{"formula": "Pd2Te3S", "sg": "Cm", "case": "(100) surface", "xc": "RPBE", "remark": "relaxed again to a volume 9% larger than its try's", "RPBE adsorption energy of O [eV]": 1.31, "E_ads of OH (RPBE) [eV]": 1.00, "RPBE adsorption energy difference ΔE_O − ΔE_OH [eV]": 0.31}
{"formula": "Ta5W17GeSb", "sg": "I4mm, tetragonal", "case": "(001) surface", "xc": "RPBE", "RPBE adsorption energy of O [eV]": 0.02}
{"formula": "MgV10Cu7", "sg": "Amm2, orthorhombic", "case": "(001) surface", "xc": "RPBE", "RPBE adsorption energy of O [eV]": -0.29, "E_ads of CO (RPBE) [eV]": -0.80, "RPBE adsorption energy difference ΔE_O − ΔE_CO [eV]": 0.51}
{"formula": "β-MnB", "case": "(210) surface, slab: large", "xc": "RPBE", "RPBE adsorption energy of O [eV]": -0.78}
{"formula": "V3Ni10Zn", "sg": "C2/m", "case": "(001) surface", "xc": "RPBE", "RPBE adsorption energy of O [eV]": 0.23, "E_ads of CO (RPBE) [eV]": -1.37, "RPBE adsorption energy difference ΔE_O − ΔE_CO [eV]": 1.60}
{"formula": "LiRh2O4", "sg": "Fd-3m", "case": "(100) surface", "xc": "RPBE", "RPBE adsorption energy of O [eV]": 1.79, "RPBE adsorption energy of Cl [eV]": -0.50, "RPBE adsorption energy of O relative to that of Cl [eV]": 2.29}
{"formula": "Mn2Co5Ir13", "sg": "Cm", "case": "(001) surface", "xc": "RPBE", "RPBE adsorption energy of O [eV]": 0.58, "RPBE adsorption energy of N [eV]": -0.40, "RPBE adsorption energy of N relative to that of O [eV]": -0.98}
{"formula": "Pd5CuAu3In", "sg": "C2/m", "case": "(001) surface", "xc": "RPBE", "RPBE adsorption energy of O [eV]": 1.72, "E_ads of OH (RPBE) [eV]": 0.99, "RPBE adsorption energy difference ΔE_O − ΔE_OH [eV]": 0.72}
{"formula": "Ba2Ti3TaAs4O2", "sg": "Cmmm, orthorhombic", "case": "(001) surface", "xc": "RPBE", "RPBE adsorption energy of O [eV]": 0.18}
{"formula": "LiPt2Al", "sg": "I4/mmm, tetragonal", "case": "(112) surface", "xc": "RPBE", "RPBE adsorption energy of O [eV]": 0.13, "E_ads of CO (RPBE) [eV]": -1.32, "RPBE adsorption energy difference ΔE_O − ΔE_CO [eV]": 1.44}
{"formula": "Mn4AlB5", "sg": "Cmcm, orthorhombic", "case": "(010) surface", "xc": "RPBE", "RPBE adsorption energy of O [eV]": -1.00}
{"formula": "CoNi3", "sg": "Cmmm", "case": "(110) surface", "xc": "RPBE", "RPBE adsorption energy of O [eV]": 0.08}
{"formula": "LaNiGe2", "sg": "Cmcm", "case": "(131) surface", "xc": "RPBE", "RPBE adsorption energy of O [eV]": -0.96}
{"formula": "Mo19Si5B16", "sg": "P-4m2, tetragonal", "case": "(001) surface", "xc": "RPBE", "RPBE adsorption energy of O [eV]": -0.05}
{"formula": "Ni5SnSi", "sg": "P4/mmm", "case": "(001) surface", "xc": "RPBE", "RPBE adsorption energy of O [eV]": -0.19, "E_ads of CO (RPBE) [eV]": -1.84, "RPBE adsorption energy difference ΔE_O − ΔE_CO [eV]": 1.66}
{"formula": "Pt", "case": "(111) surface", "xc": "RPBE", "RPBE adsorption energy of O [eV]": 1.50, "E_ads of CO (RPBE) [eV]": -1.42, "RPBE adsorption energy difference ΔE_O − ΔE_CO [eV]": 2.92}